We ran r²SCAN on Ti2NbMoC4 in P2/m and found that its average of the 6 shortest interatomic distances from the Nb site is 2.207 Å. When Nb3MoS5Se3 in Pm is calculated with PBE+D3(BJ), the average of the 6 shortest interatomic distances from the Nb site is 2.493 Å. We ran GGA-PBE on Ti3NbO8 in P2/m and found that its average of the 6 shortest interatomic distances from the Nb site is 2.027 Å. When ZrNb5N6 in C2/m is calculated with GGA-PBE, the average of the 6 shortest interatomic distances from the Nb site is 2.233 Å. We ran GGA-PBE on Nb2TiCrN4 in P2/m and found that its average of the 6 shortest interatomic distances from the Nb site is 2.215 Å. We ran GGA-PBE on HfNb3O8 in C2/m and found that its average of the 6 shortest interatomic distances from the Nb site is 2.061 Å. When Ta3Nb2C5 in C2/m is calculated with GGA-PBE, the average of the 6 shortest interatomic distances from the Nb site is 2.247 Å. We ran rev-vdW-DF2 on W2Nb2STe7 in Cm and found that its average of the 6 shortest interatomic distances from the Nb site is 2.759 Å. When NbWTi2O8 in Cm is calculated with r²SCAN, the average of the 6 shortest interatomic distances from the Nb site is 2.051 Å.